DFT results

compound, space group, functional, remark, E_f [eV per atom]
ScLiHfSe4, Imma, PET-MAD-S 1.6 (machine-learned potential), -, -1.70
Ni2Pd3AuZn6, I4mm, r²SCAN, -, -0.41
YPdGa, Pnma, HSE, doubtful: it includes the strain energy of another functional's geometry, -1.04
Hf6InGaN, P3m1, GGA-PBEsol, -, -0.61
Au2AgZn, R-3m, SG4, doubtful: it includes the strain energy of another functional's geometry, -0.09
YPdBC, P4/nmm, HSE, doubtful: it includes the strain energy of another functional's geometry, -0.64
Sc2Bi2Sb2Te9, Cm, N12, doubtful: it includes the strain energy of another functional's geometry, -0.46
VSnS4, Pmn21, BEEF-vdW, doubtful: it includes the strain energy of another functional's geometry, -0.56
LiCu2AgO4, Pmm2, GGA-PBEsol, -, -0.72
Sr2AlPbBi4, Pmma, HSE, doubtful: it includes the strain energy of another functional's geometry, -0.38
Ba2CdAs2, Ibam, r²SCAN, -, -1.13
AgBi2SbTe4, I4/mmm, MACE-MPA-0 (machine-learned potential), -, -0.10